β-NiZn [Pm-3m, #221] by r2SCAN meta-GGA → abs. cross section per particle volume (small sphere in water, 400–700 nm) 28 μm²/μm³, abs. cross section per particle volume (small sphere in water, 700–1350 nm) 6.0 μm²/μm³
Y3Cu3Zn8 [Immm, #71] by r2SCAN meta-GGA → abs. cross section per particle volume (small sphere in water, 400–700 nm) 23 μm²/μm³, abs. cross section per particle volume (small sphere in water, 700–1350 nm) 3.8 μm²/μm³